DFT results

Calculations on Gd2PI2 in P-3m1 (orbitals: Gd I P) with r²SCAN+rVV10 yield a P-p fraction of N(EF) for the isolated layer of 3 %.